Q: What does r2SCAN meta-GGA give for the (100) surface of HfWO4 (space group Cmmm) (10.2 Å film)?
A: The electronic DOS in a window of about ±0.2 eV centered on the Fermi energy is 0.466 states/eV per atom.

Task: estimate the HSE06+D3(BJ) result for ordered Ta0.75Nb0.25S2 (space group R-3m, rhombohedral) (remark: doubtful: it includes the strain energy of another functional's geometry).
Answer: ΔEf -1.22 eV atom⁻¹

Q: What does r2SCAN meta-GGA give for the (10-11) surface of IrPt3Ni3 (space group R-3) (11.0 Å film)?
A: The magnetic moment per atom is 0.69 Bohr magnetons per atom.

Q: What does SevenNet-0+D3(BJ) (machine-learned potential) give for v_H^{×} (site 3 of 5) in C6NH6Br3 (space group P2_1/m, monoclinic) (32-atom host supercell, chemical potentials taken from the elemental phases)?
A: The ΔEf is 2.47 eV.

Task: estimate the GAM result for v_Si^{×} in Ca1 Ir2 Si1 (space group I4_1/amd, tetragonal) (periodic cell with 32 atoms).
Answer: electronic DOS in a window of about ±0.4 eV centered on the Fermi energy 0.575 states/eV per atom

Task: estimate the r2SCAN meta-GGA result for Sr_La in As2 La1 Mg2 (space group P-3m1, trigonal) (1 in every 9 substituted).
Answer: unit-cell edge length a 4.380 angstrom, length of lattice vector c 7.286 angstrom, mean distance between the dopant and its 6 nearest neighbours 3.177 angstrom and relative change in volume per atom 0.405 %

Task: estimate the HSE06 hybrid DFT result for Ga2 Rh2 Sr1 (100) (space group P4/nmm, tetragonal) (8.7-Å-thick slab) (remark: doubtful: it includes the strain energy of another functional's geometry).
Answer: specific surface energy 1.17 J m-2

Task: estimate the DFT (PBEsol) result for the (100) surface of InGa2P3 (space group C2) (11.8 Å film).
Answer: electron affinity χ 4.07 eV

Task: estimate the HSE06 hybrid DFT result for the (100) surface of Ti4FeNi (space group Cmmm) (8.4 Å film) (remark: doubtful: it includes the strain energy of another functional's geometry).
Answer: specific surface energy 2.11 J m-2

Q: What does HSE06 hybrid DFT give for Au1 La2 (001) (space group Pnma, orthorhombic) (18.8-Å-thick slab)?
A: The electronic DOS in a window of about ±0.2 eV centered on the Fermi energy is 0.798 states/eV per atom.

Q: What does r2SCAN meta-GGA give for v_La^{×} in Ir1 La2 Ni3 Sn4 (space group P-4m2, tetragonal) (periodic cell with 30 atoms)?
A: The average outward displacement of the defect's nearest neighbors is -0.031 angstrom and the largest displacement magnitude among host-lattice atoms is 0.236 angstrom.

Task: estimate the PET-OMat-S (machine-learned potential) result for Cd2 Mg2 S3 Te1 (space group P3m1, trigonal).
Answer: average volume per atom 27.0 Å³/atom